Computed values

Crystal & Space group & System & Functional & Remark & Result \\
\hline
h-BN & P6_3/mmc, #194 & pair made of a Si substitutional on B and a C substitutional on B (Si_{B}–C_{B}), at the measured lattice, charge +1, C1 symmetry, atom: the defect's C, with 3 N as neighbours & r2SCAN & - & highest single-atom vibrational wavenumber with all other atoms frozen 1251 1/cm; Einstein-oscillator wavenumber ν̃_E for one atom vibrating along its second-stiffest axis in an otherwise rigid lattice 1185 1/cm; single-atom vibrational frequency in the softest direction with all other atoms frozen 669 1/cm \\
HfO2 in the antipolar Pbca structure, dual-substituted on the cation sublattice with 6.25% La and 6.25% Ta & - & lattice-matched to the polar phase's (001) plane under -2% biaxial strain, own minimum-energy orientation, cation disorder from a single Hf28La2Ta2O64 SQS & r2SCAN & not checked against measurements & shortest axis of the pseudocubic unit cell 4.968 Å; intermediate pseudo-cubic cell parameter 5.168 Å; longest pseudocubic lattice constant 5.258 Å \\
gaseous Ru(EtCp) & - & name: (ethylcyclopentadienyl)ruthenium & G0W0@ωB97X-D3(BJ)//ωB97X-D3(BJ) & not checked against measurements & electron binding energy of occupied level 19, numbered downward from the highest with degenerate levels taken together 17.8 eV; electron binding energy of occupied level 20, numbered downward from the highest with degenerate levels taken together 20.1 eV; electron binding energy of occupied level 21, numbered downward from the highest with degenerate levels taken together 22.1 eV; electron binding energy of occupied level 22, numbered downward from the highest with degenerate levels taken together 24.4 eV; electron binding energy of occupied level 23, numbered downward from the highest with degenerate levels taken together 26.4 eV \\
monoclinic HfO2(001) slab supported on non-crystalline SiO2 & - & O atom (bonded to 1 O at 1.44 Å, 1 Hf at 2.06 Å and 1 Y at 2.44 Å; bonded to the added Y; 0.6 Å into the monoclinic HfO2 from the interface) at Y on Hf's site (charge +1; 1.0 Å into the monoclinic HfO2 from the interface) in a stack & PBEsol ΔSCF on HSE06 geometries & atoms' shifts narrowly missed their lab check; one small model of the interface; a final state kept from drawing electrons into an empty level & O 1s core-level shift (CLS) referenced to the mean binding energy within the m-HfO2 in the absence of the defect 2.54 eV; initial-state contribution to the O 1s core-level shift relative to the average line inside defect-free monoclinic HfO2 2.38 eV; final-state relaxation contribution to the O 1s BE shift relative to the average for atoms inside pristine monoclinic HfO2 0.16 eV \\
Ta substituting for Ru at the coincidence interface of RuAl(110) with O-terminated α-quartz SiO2(0001) & - & most stable site, one solute atom per 1.26 nm², matched at 10:6 surface cells, rotated by 0°, SiO2 strained by 1.1% and -1% & r2SCAN & an idealized interface, with no sites tried inside the SiO2; the partner has distorted; may not be fully relaxed; the host has moments that may be an artifact; the interface was relaxed in a higher electronic state & nearest Ru neighbour distance from the Ta solute 2.48 Å; nearest Al neighbour distance from the Ta solute 2.95 Å; Bader charge of the Ta solute 1.38 e; Ta solute Voronoi volume 15.0 Å3 \\
cubic CoSi2 & Fm-3m, #225 & Co randomly substituted for Si, starting from ferromagnetic order, with defects on 9% of silicon positions, or 5.8 out of 100 sites in the crystal & LDA on PBEsol geometries & - & magnetic moment magnitude averaged over atoms 0.03 μB; largest local magnetic moment magnitude 0.93 μB \\
gaseous Zr(NHMe)(NMe2)3 & - & name: tris(dimethylamido)(methylamido)zirconium & binary-encounter-Bethe (BEB) theory on G0W0 levels//ωB97X-D3(BJ) & not checked against measurements & k_ion (Maxwellian electrons, kBT = 2 eV) 1.8e-15 m³/s; k_ion (Maxwellian electrons, kBT = 3 eV) 1.1e-14 m³/s; k_ion (Maxwellian electrons, kBT = 5 eV) 6.1e-14 m³/s; k_ion (Maxwellian electrons, kBT = 10 eV) 2.8e-13 m³/s \\
amorphous InGaZnO4 with a low mass density of 5.24 g cm⁻³ & - & O atom (bonded to 1 In, 1 Ga and 1 Zn; 3.66 Å from the defect) at interstitial H (charge -1; as a hydroxyl; nearest metals Zn at 2.6 Å, In at 2.7 Å, Ga at 3.4 Å, Ga at 3.5 Å and Zn at 3.6 Å) & r2SCAN & such values missed their lab check; a learned potential made the glass; metals trap two of the electrons, and in HSE06 such forms are almost never as stable as charge +1; includes a lasting rearrangement of the glass & NQCC C_Q for ¹⁷O 2.33 MHz; asymmetry ηQ of the quadrupole coupling tensor 0.59 \\